Calculated properties

When an O$_\text{i}$ center in TiFe$_{2}$SrBa$_{2}$O$_{8}$ (P4/mmm) is calculated with r2SCAN+U, the volume that one added O atom takes up is 3.9 Å³, the change of the cell's net moment with one O atom added is 0.00 μB and the size of the change of volume on adding one O atom is 3.9 Å³.